Mo$_5$NbTa$_4$(110) in #123, 6.8 Å thick film
functional: HSEsol
workfunction: 4.85 eV